First-principles data

r²SCAN gives CaMgNiH$_4$ (#198) a vibrational free energy (50 K) of 121 meV/atom, a vibrational free energy (100 K) of 119 meV/atom, a vibrational free energy (200 K) of 112 meV/atom, a vibrational free energy (298 K) of 99 meV/atom, a vibrational free energy (600 K) of 32 meV/atom and a vibrational free energy (1000 K) of -104 meV/atom.